Formula, System, Method, Hf-N distance to the leaving ligand in the reactant [Å], Total Wiberg-Mayer bond order to the leaving ligand, Relaxed force constant of the bond that breaks [N/m], Bader charge on the leaving ligand in the reactant [e], Electronic dissociation energy to unrelaxed fragments [kJ/mol]
the gas-phase reaction Hf(NMe2)3(OtBu) → Hf(NMe2)2(OtBu) + NMe2, -, PBE0-D3(BJ), 2.035, 0.95, 305, -0.61, 404
gas-phase reaction Hf(NMe2)3(OMe) → Hf(NMe2)2(OMe) + NMe2, -, PBE0-D3(BJ), 2.032, 0.96, 304, -0.60, 403
gas-phase reaction HfCp(NEtMe)3 → HfCp(NEtMe)2 + NEtMe, -, PBE0-D3(BJ), 2.058, 0.92, 281, -0.62, 399
gas-phase reaction Hf(NMe2)4(NCMe) → Hf(NMe2)4 + MeCN, NCMe: acetonitrile, PBE0-D3(BJ), 2.487, 0.24, 40, 0.01, 57
gas-phase reaction Hf(NMe2)4 → Hf(NMe2)3 + NMe2, -, PBE0-D3(BJ), 2.037, 0.95, 295, -0.61, 405
gas-phase reaction Hf(NHtBu)4 → Hf(NHtBu)3 + NHtBu, -, PBE0-D3(BJ), 2.042, 0.98, 288, -0.62, 441
gas-phase reaction HfCl3(NC4H8) → HfCl3 + NC4H8, NC4H8: pyrrolidino, PBE0-D3(BJ), 1.965, 1.13, 379, -0.47, 431
gas-phase reaction HfF(NMe2)3 → HfF(NMe2)2 + NMe2, -, PBE0-D3(BJ), 2.020, 0.99, 316, -0.58, 409